Computed values

At the r2SCAN+SOC level, FePt<sub>3</sub>Rh<sub>12</sub> (space group P4/mmm) shows an orbital moment of Fe for c-axis magnetisation of 0.039 Bohr magnetons and a Fe orbital moment for magnetization along [110] of 0.047 Bohr magnetons.
According to r2SCAN+SOC, Co<sub>3</sub>LaNi<sub>2</sub> (space group P6/mmm) has an orbital moment of La for c-axis magnetisation of -0.008 Bohr magnetons and an orbital moment of La for a-axis magnetisation of -0.017 Bohr magnetons.
According to r²SCAN, Al<sub>2</sub>CrMn (space group P4mm) has a mean-field critical temperature of 783 K and an asymptotic Curie temperature of -1690 K.
According to HSE06+SOC, holes in BaF<sub>4</sub> (space group P2<sub>1</sub>/m) has a peak τ-scaled power factor σS²/τ at 300 K of 97 ×10¹⁰ W/(m K² s), a peak τ-scaled power factor σS²/τ at 600 K of 150 ×10¹⁰ W/(m K² s) and a peak τ-scaled power factor σS²/τ at 900 K of 170 ×10¹⁰ W/(m K² s).